DFT results

iron(II) pyrophosphate (Fe2P2O7) in No. 14 was studied in HSE, where its theoretical smallest direct band-gap energy Eg,dir equals 4.20 eV, its calculated density equals 3.81 g/cm3 and its E_hull (compound itself excluded from the hull) equals -12 meV per atom.
Within HSE, Sc4Hf3O12 in No. 2 is found to have a theoretical smallest direct band-gap energy Eg,dir of 6.09 eV.
Within HSE, ordered MgSe0.75S0.25 in No. 160 is found to have a theoretical smallest direct band-gap energy Eg,dir of 3.65 eV.
Within HSE, Al2GeTe in I-42d is found to have a theoretical smallest direct band-gap energy Eg,dir of 1.63 eV.
ordered MgSnAs1.5P0.5 in No. 5 was studied in HSE, where its theoretical smallest direct band-gap energy Eg,dir equals 1.49 eV and its theoretical band gap in the presence of spin-orbit coupling equals 1.42 eV.
Within r²SCAN, TiSn2O6 in No. 60 (no spin) is found to have a theoretical smallest direct band-gap energy Eg,dir of 3.23 eV.
Within r²SCAN+U, Fe6Ti4O15 in P-1 is found to have a theoretical smallest direct band-gap energy Eg,dir of 1.39 eV.
BaSrMgAs2 in No. 36 was studied in HSE, where its theoretical smallest direct band-gap energy Eg,dir equals 1.71 eV.